First-principles data

Q: What does PBEsol give for La₆O₂Pb₃ (I4/mmm, no. 139) (lattice fixed to that of La₆Sn₃O₂) (remark: without LO-TO splitting)?
A: The highest zone-center phonon frequency is 289 cm-1.